compound & symmetry & functional & result \\
\hline
rhombohedral ZrK$_2$I$_6$ & R$\bar{3}$, No. 148 & r2SCAN shifted to the HSE06 gap+SOC & ordinary index n$_o$ at 589 nm (E ⊥ c) 2.35; refractive index n in the crystallographic c direction at λ = 589 nm 2.42 \\
V4O5F7 & P1 & r2SCAN+U shifted to the HSE06 gap & index of refraction at 589 nm along a principal axis tilted 35° from a 2.00; principal refractive index at 589 nm (35° from b) 2.16; n at 589 nm along the indicatrix axis 32° from the crystallographic c axis 2.42 \\
SrCa8As6 & R-3 & r2SCAN+rVV10 shifted to the HSE06 gap & ordinary index n$_o$ at 589 nm (E ⊥ c) 3.01; refractive index n in the crystallographic c direction at λ = 589 nm 3.13 \\
CaHPO3·H2O & P21/c & r2SCAN+rVV10 shifted to the HSE06 gap & index of refraction along b at a wavelength of 589 nm 1.59; a-axis refractive index at 589 nm 1.61; index of refraction at 589 nm for light polarized perpendicular to the ab-plane 1.63 \\
RbPbAs & P3m1 & r2SCAN+rVV10 shifted to the HSE06 gap & ordinary index n$_o$ at 589 nm (E ⊥ c) 3.76; refractive index n in the crystallographic c direction at λ = 589 nm 2.71 \\
Ac2MnIrO8 & P-1 & r2SCAN+U shifted to the HSE06 gap & index of refraction at 589 nm along a principal axis tilted 30° from a 2.14; principal refractive index at 589 nm (34° from b) 3.06; n at 589 nm along the indicatrix axis 33° from the crystallographic c axis 3.49 \\
monoclinic PuCe$_2$Cs$_3$Te$_6$ & C2/m, No. 12 & r2SCAN+rVV10 shifted to the HSE06 gap & index of refraction at 589 nm for light polarized perpendicular to the ab-plane 2.25; index of refraction along b at a wavelength of 589 nm 2.41; index of refraction at 589 nm along a principal axis tilted 3° from a 2.43 \\
monoclinic Ac$_2$LaCs$_3$Te$_6$ & C2/m, No. 12 & r2SCAN+rVV10 shifted to the HSE06 gap & index of refraction at 589 nm for light polarized perpendicular to the ab-plane 2.45; index of refraction along b at a wavelength of 589 nm 2.61; a-axis refractive index at 589 nm 2.61 \\
KPtIO6 & P312 & r2SCAN shifted to the HSE06 gap & ordinary index n$_o$ at 589 nm (E ⊥ c) 2.11; refractive index n in the crystallographic c direction at λ = 589 nm 1.85 \\
orthorhombic SrGe$_2$F$_{11}$ & Ima2, No. 46 & r2SCAN shifted to the HSE06 gap & a-axis refractive index at 589 nm 1.40; index of refraction along b at a wavelength of 589 nm 1.37; refractive index n in the crystallographic c direction at λ = 589 nm 1.71 \\
C16H20O2 & P-1 & r2SCAN+rVV10 shifted to the HSE06 gap & principal refractive index at 589 nm (19° from b) 1.56; n at 589 nm along the indicatrix axis 21° from the crystallographic c axis 1.93; index of refraction at 589 nm along a principal axis tilted 39° from a 1.99 \\
CsAuSe2 & P4/mbm & r2SCAN+rVV10 shifted to the HSE06 gap & ordinary index n$_o$ at 589 nm (E ⊥ c) 2.67; refractive index n in the crystallographic c direction at λ = 589 nm 4.09 \\